ordered MoS₁.₇₅Te₀.₂₅ (P3m1), neutral missing S atom (v_{S}) (site 4 of 7), supercell size: 36 atoms by r2SCAN+D3(BJ) -> theoretical maximum gap around the Fermi energy 0.212 eV, theoretical energy separation between the highest filled and lowest empty states 0.000 eV